DFT results

Crystal  Space group  Case  Functional  Remark  Result  experiment
thortveitite (Sc$_{2}$Si$_{2}$O$_{7}$)  C2/m  -  hybrid DFT (HSE06)  -  calculated band-gap energy 6.5 eV  -
Mg3Zn2O5  R-3m  neutral Mg-on-Zn antisite, 40-atom cell  DFT (PBE)  -  mean outward relaxation of the nearest neighbours around the defect -0.028 Å; largest displacement magnitude among host-lattice atoms 0.028 Å  -
monoclinic ZrSnSe$_{4}$  P2/m  Se-site I (next to 2 Sn and 1 Zr), substitution level 1/16  PET-OMat-S (machine-learned potential)  doubtful: it includes the strain energy of another functional's geometry  substitution energy -0.5 eV  -
rhombohedral Sb$_{3}$Se$_{8}$  R-3  -  DFT (PBE)  doubtful: it relaxed to a cell whose proportions differ from the given one's by over 8%  formation energy from the elements 0.0 eV atom⁻¹  -
CaF2  Fm-3m  S substituting for F, 1 in 16  DFT (LDA)  -  net spin magnetic moment per cell 1 μB; maximum spin magnetic moment on a single atom 0.462 μB  -
orthorhombic NaTaO$_{3}$(100)  Cmcm  thickness t = 14.4 Å  MS2  -  electron affinity (EA) 3.5 eV  -
MgHfP2  R-3m  Se substituting for P, 1 in 14  PET-OMAD-S (machine-learned potential)  -  substitution energy -0.9 eV  -
monoclinic Y$_{2}$ScGaAlN$_{5}$  Cm  -  DFT (PBE)  doubtful: it includes the strain energy of another functional's geometry  mixing energy relative to Y$_{2}$Sc$_{2}$AlN$_{5}$ and Y$_{2}$Ga$_{2}$AlN$_{5}$ in the Cm structure 21.79 meV atom⁻¹  -
HfN  P63mc  (11-20) surface, 6.9 Å film  rev-vdW-DF2  -  surface energy γ 1.4 J m-2  -
hexagonal WN(10-10)  P6$_{3}$mc  thickness t = 5.1 Å  DFT (PBEsol)  -  work function 5.0 eV  WN (phase not stated): work function 5 eV
monoclinic Sb$_{4}$Se$_{3}$Te$_{3}$  Pm  sheet, layer count 1  PBE+D3(BJ)  -  formation energy from the elements -0.1 eV atom⁻¹  -
trigonal HgMg$_{3}$S$_{3}$Se(11-20)  P3m1  thickness t = 4.1 Å  WC  doubtful: it includes the strain energy of another functional's geometry  surface energy γ 0.4 J m-2  -
rhombohedral GeSi$_{9}$  R3m  Si-site As (site 5 of 9), substitution level 1/36  r2SCAN+rVV10  doubtful: it includes the strain energy of another functional's geometry  substitution energy 0.4 eV  -
rutile HfO$_{2}$  P4$_{2}$/mnm  -  hybrid DFT (HSE06)  -  calculated max. energy gap near E$_{F}$ 5.550 eV; calculated HOMO-LUMO energy gap ΔE$_{HL}$ 5.550 eV  HfO2 (phase not stated): band gap 5.6 eV (approximate, gate dielectric)
monoclinic BeGeAsP  Pm  -  PBE+D3  -  N(E) within ~0.4 eV of E$_{F}$ 0.065 states/eV per atom  -
tetragonal Zr$_{2}$CN  P4/mmm  Zr-site Sc (next to 2 C and 4 N), substitution level 1/16  DFT (PBEsol)  -  substitution energy -0.1 eV  -
trigonal TaGe$_{2}$  P3$_{2}$12  neutral Ge vacancy defect, 27-atom supercell  DFT (PBEsol)  -  mean outward relaxation of the nearest neighbours around the defect -0.055 Å; largest displacement magnitude among host-lattice atoms 0.228 Å  -
rhombohedral RuIrSi$_{4}$(11-20)  R-3m  thickness t = 6.0 Å  DFT (PBE)  -  mean nearest-neighbour distance 2.410 Å; extent of the slab's atomic coordinates along the surface normal 4.064 Å; minimum atomic pair distance r$_{min}$ 2.386 Å  -
monoclinic InAl$_{4}$GaN$_{6}$  Cm  -  PBE+D3(BJ)  -  average volume per atom 11 Å³/atom  -
orthorhombic LiCa$_{2}$Mg$_{2}$B$_{3}$N$_{6}$  Fmmm  -  HSE06@PBE  -  calculated band-gap energy 3.2 eV  -
orthorhombic ZrTiC$_{2}$  Pmmn  -  PET-OMAD-S (machine-learned potential)  -  bulk modulus B$_{0}$ 229 GPa  -
trigonal CoNiCu(11-20)  P3m1  thickness t = 6.2 Å  DFT (PBEsol)  -  N(E) within ~0.2 eV of E$_{F}$ 1.144 states/eV per atom; spin polarization near the Fermi level -69.86 %; maximum spin magnetic moment on a single atom 1.849 μB  -
Cd2SeS  Pmn21  (100) surface, 8.6 Å film  AM05  -  valence band maximum below the vacuum level 5.8 eV  -
orthorhombic Mn$_{2}$FeO$_{6}$  Cmce  sheet, layer count 1  PBE+D3(BJ)  not the ground state  formation energy from the elements -1.4 eV atom⁻¹  -